| crystal | space group | system | theory | remark | result |
|---|---|---|---|---|---|
| EuCa$_6$ | R$\bar{3}$ | - | HSE06 | - | calculated bandgap 0.00 eV |
| V$_4$Pd$_5$ | I4/mmm | - | PBEsol | - | cell volume per atom 13.8 Å^3/atom |
| Sc6IrAs2 | P-62m | (10-10) surface, 19.0 Å film | PBEsol | - | WF 3.11 eV |
| Ba$_3$Al$_2$GeSi | Imm2 | - | LDA | - | N(E) within ~0.2 eV of E$_F$ 0.469 states/eV per atom |
| ordered Ga$_{0.375}$Al$_{0.625}$P$_{0.5}$As$_{0.5}$ | R3m | neutral As vacancy ($\mathrm{V_{As}}$) (next to 1 Al and 3 Ga), 48-atom cell | r²SCAN | - | calculated energy gap between occupied and unoccupied states 0.000 eV |
| La$_6$Al$_2$O | Fm$\bar{3}$m | neutral La self-interstitial ($\mathrm{La_{i}}$), 36-atom cell | r²SCAN | - | N(E) within ~0.4 eV of E$_F$ 0.959 states/eV per atom |
| K$_3$Ta$_2$FeO$_9$ | P$\bar{3}$m1 | neutral Ta vacancy ($\mathrm{V_{Ta}}$), 30-atom cell | HSE06 | - | calculated widest DOS gap near the Fermi level E$_F$ 0.661 eV; calculated energy gap between occupied and unoccupied states 0.000 eV; total spin magnetic moment of the cell 11 μB; largest local spin magnetic moment μ$_{spin}$ 2.592 μB |
| RuOsTe$_4$ | P2/m | neutral Ru vacancy ($\mathrm{V_{Ru}}$), 24-atom cell | HSE06 | - | calculated widest DOS gap near the Fermi level E$_F$ 0.472 eV; calculated energy gap between occupied and unoccupied states 0.000 eV |
| double perovskite MgLa$_2$GeO$_6$ | - | substitutional H impurity at the O site ($\mathrm{H_{O}}$), 1 in 18 | r²SCAN | - | calculated widest DOS gap near the Fermi level E$_F$ 3.712 eV; calculated energy gap between occupied and unoccupied states 0.000 eV |
| MgMn4O8 | C2 | - | PBEsol | - | largest local spin magnetic moment μ$_{spin}$ 3.137 μB |
| ordered Si$_{0.5}$Ge$_{0.25}$Sn$_{0.25}$ | Fmm2 | substitutional In impurity at the Si site ($\mathrm{In_{Si}}$), 1 in 16 | r2SCAN+rVV10 | doubtful | substitutional energy 0.17 eV |
| NiSn (10$\bar{1}$1) surface | P6/mmm | 8.3 Å film | MACE-MPA-0 (machine-learned potential) | - | E$_{surf}$ 1.10 J m⁻² |
| SrPd$_2$GaSi | P4/nmm | - | PBEsol | without LO-TO splitting | highest optical phonon frequency at Γ 315 cm⁻¹ |
| Pt$_2$PdSi$_4$ | R$\bar{3}$m | - | PBEsol | - | bulk modulus 171 GPa |
| HfPt$_3$S$_8$ | C2/m | substitutional Al impurity at the Pt site ($\mathrm{Al_{Pt}}$) (site 2 of 2), 1 in 9 | rVV10 | - | substitutional energy -1.53 eV |
| CaPd$_6$In$_6$ | C2/m | - | r2SCAN+SOC | - | N(E) within ~0.4 eV of E$_F$ 0.451 states/eV per atom |